Simulation summary

compound & symmetry & case & functional & remark & squared amplitude of the normalised mass-weighted eigenvector on one N atom at a distance of 1.60 Å from the defect B & fractional contribution to the mode's kinetic energy from the larger contributor of 2 nitrogen atoms 1.65 Å from the defect's boron & fraction of the mode's kinetic energy on the defect B atom that is farther from its nearest N & KE(N)/KE(mode) for N at 1.65 Å from defect B (lower ratio of 2 such atoms) & squared amplitude of the normalised mass-weighted eigenvector on one N atom at a distance of 1.66 Å from the defect B \\
\hline
wurtzite GaN & P63mc & B on Ga's site next to B on Ga's site, charge +1, C1 symmetry, local vibrational mode: the 7th highest of 13 found about its light atoms, in a phonon gap & r²SCAN & further local modes may be missing & 0.20 & 0.18 & 0.16 & 0.15 & 0.14 \\